Computed values

ωB97M-V/SMD//B3LYP-D4 gives the rupture of the Hf–O linkage of Hf(OH)3–OSi(OH)3 (a molecular model of hafnium silicate) on reaction with HCl in water (with 3 extra waters treated explicitly, 1 mol L⁻¹ preassembled etchant, metal first coordinates the incoming group) (remark: this method missed its lab check; includes the metal's uptake of water; the metal may hold too few waters; forms with a further bridge, which can be much lower, were left out) an electronic energy of the first transition state (Hf-Cl bond formation) relative to the separated reactants of -139.3 kJ mol⁻¹ and an electronic energy of TS3 (Hf-O bond cleavage) relative to the separated reactants of -108.5 kJ mol⁻¹.
r2SCAN molecular dynamics gives the recoil ejection of H from the surface of rearranged form of bare monoclinic HfO2(001), then modified (added HCl: 0.9 per nm²) (kick along the outward normal to the H atom, which has 1 H-O bond to the surface and is outermost, 1.06 nm² cell at 0 K) (remark: not checked against measurements) a threshold recoil energy of 5.42 eV and a minimum recoil energy for ejection over the removal energy at frozen geometry of 1.02.
binary-encounter-Bethe (BEB) theory on G0W0 levels//ωB97X-D3(BJ) predicts that gaseous LaH(vinyl)2 (name: hydridodivinyllanthanum) (remark: not checked against measurements) has a maximum total ionisation cross section by electron impact of 18.2 Å² and an energy of the electron-impact ionisation cross-section maximum of 64 eV.
optB88-vdW on rev-vdW-DF2 geometries predicts that an ordered monolayer of the alcohol C12H26O (R-OH → RO* + ½ H2, R = dodecyl) on clean Co(0001) single-crystal surface (remark: this kind of calculation missed its lab check) has a surface coverage that minimizes the energy per molecule (out of 3.81, 4.76 and 5.44) of 4.76 molecules/nm².
PBEsol predicts that HfO2, tetragonal, S.G. P42/nmc, C on 3.12% of anion sites, compensating O vacancies on 3.12% of O sites (Hf32C2O60 periodic cell, no epitaxial constraint, relaxed lattice) (remark: the same calculation in r2SCAN+rVV10 missed its lab check; the tetragonal cell is distorted, and is tetragonal only on average) has an E − E_Pca2_1 of -6.7 meV per formula unit.
harmonic transition-state theory on rev-vdW-DF2 gives the reaction Rh(CH2CHCH2)(CO)2* → Rh(CH2CHCH2)(CO)* + CO* on the Al/Rh termination of RhAl(110) precovered by CH3 at 5.9 per nm² (lateral cell area: 1.01 nm²) (remark: this method missed its lab check on clean surfaces' barriers; the saddle has no imaginary mode on a rigid slab; may be too fast, as any rise to the separated fragments isn't counted) a log₁₀ of the forward rate constant kf (s⁻¹) at 200 °C of 8.9, a log₁₀ of the forward rate constant kf (s⁻¹) at 300 °C of 9.6, a log₁₀ of the forward rate constant kf (s⁻¹) at 400 °C of 10.1 and a decadic logarithm of the reactive sticking coefficient at 300 °C in the absence of blocking by the layer of 0.0.
HSE06 gives the Ge_2O≡Ge• dangling bond with added OH, near the GeO2/Ge(001) interface (0.8 Å from interface 1 on the Ge side) (remark: one site in one model; shallow levels aren't counted; a lower structure may be missing; the passivant also bonds to other atoms; its depth differs with its charge) a Fermi-level-independent charge state within the band gap of Ge of 0.00 e.
rev-vdW-DF2 predicts that RuO(OH)(ads) on RuAl(110) with Al/Ru termination (remark: this method missed its lab check) has a ΔEf (vs. Ru(s), H2O(g), H2(g)) of 0.24 eV.